Crystal	Space group	Theory	Result
orthorhombic MnCoB	No. 51	DFT (r2SCAN)	magnetic moment 1.32 Bohr magnetons per atom
hexagonal WRu₃	No. 187	DFT (r2SCAN)	average volume per atom 14.1 Å³ per atom